First-principles data

[HSE06] MgScIrCu (F-43m): density of states N(E) averaged over approximately EF ± 0.2 eV = 0.425 states/eV per atom, average vF = 6.078 10⁵ m/s